Sc3O4F [Cmcm] by r²SCAN -> density 3.34 g/cm³, energy above competing phases 107 meV/atom, cohesive energy 6.87 eV/atom
BaCaIn4As2P2 [P-3m1] by r²SCAN+rVV10 -> magnetic moment 0.00 μB/atom
NaLaAl3Si5 [P3m1] by Meep, on r²SCAN -> wire-grid extinction ratio at 365 nm 42.9 dB, wire-grid transmittance at 365 nm 62 %
K4Hf2(O2)F10 [Pnnm] by HSE06 -> calculated least direct gap 6.23 eV
osmium aluminum silicide Os4AlSi3 [P4/mmm] by PBEsol -> bulk modulus 292 GPa
Cu2MgO4 [I41/amd] by AMSET without the carriers' screening of phonons (r²SCAN's bands fitted to HSE06's, with spin-orbit coupling) -> mobility of holes at 600 K by AMSET 1 cm²/(V s), peak power factor with holes at 600 K by AMSET 6.9 μW/(cm K²), Seebeck coefficient with 10¹⁹ holes per cm³ at 600 K by AMSET 617 μV/K, peak figure of merit with holes at 600 K for an assumed lattice 0.38, mobility of holes at 600 K by AMSET along the second-best axis 1 cm²/(V s), rate at which polar phonons scatter holes in the pure crystal at 600 K 303.2 per ps
CaGe2 (calcium digermanide) [P-3m1], (01-12)-oriented surface by r²SCAN -> work function 3.54 eV
indium sulfide In11S16 [C2/m] by PBEsol -> density 4.66 g/cm³, energy above competing phases -3 meV/atom, states at Fermi level 0.07 per eV per atom
yttrium manganese hydride YMn2H [C2/m] by r²SCAN -> calculated band gap 0.00 eV
NaTaO3 (sodium tantalum oxide) [R3c] by r²SCAN -> shear modulus 79 GPa, Young's modulus 200 GPa
lanthanum titanium oxide La2Ti4O11 [P63/m] by HSE06, on the structure from r²SCAN, of the electrons alone, at long wavelengths -> birefringence in HSE06 0.057, refractive index in HSE06 2.354
Li4TeO5 [I4/m], bands: hse06, direction: fastest, kelvin: 600, field: 100, length: 50 by ensemble Monte Carlo (on r²SCAN's valleys corrected by HSE06) -> electron mobility along the field by Monte Carlo at 600 K 13 cm²/(V s)
GeO (germanium(II) oxide) [P212121] by ensemble Monte Carlo (on r²SCAN's valleys corrected by HSE06) -> maximum drift velocity of electrons 1.71 10⁷ cm/s, field at which electrons reach 90% of their maximum velocity 220 kV/cm, electron mobility along the field by Monte Carlo 200 cm²/(V s), mean energy of electrons at 300 kV/cm 0.159 eV, mean velocity of electrons over their first 50 nm at 300 kV/cm 1.69 10⁷ cm/s, drift velocity of electrons at 300 kV/cm 1.68 10⁷ cm/s
Ag (elemental silver) [Pmna] by r²SCAN -> calculated band gap 0.00 eV [experimental value: Ag (phase not stated): band gap 0 eV (a metal, no gap)]
lithium lanthanum vanadium oxide LiLa2VO6 [C2], temperature: 300 by r²SCAN -> lattice thermal conductivity along c at 300 K by the Boltzmann equation in r2SCAN 6.04 W/(m K)
rubidium gallium germanide Rb4Ga4Ge19 [P-43n], temperature: 300 by Boltzmann equation in r²SCAN -> mean lattice thermal conductivity at 300 K by the Boltzmann equation in r2SCAN 4.28 W/(m K), lattice thermal conductivity in its worst direction at 300 K by the Boltzmann equation in r2SCAN 4.28 W/(m K), ratio of the best direction's lattice thermal conductivity to the worst's at 300 K by the Boltzmann equation in r2SCAN 1.00, mean width of the phonons, as a share of their frequency, in r2SCAN at 300 K 0.6 %, share of the lattice thermal conductivity that is tunnelling between modes at 300 K by the Boltzmann equation in r2SCAN 6.55 %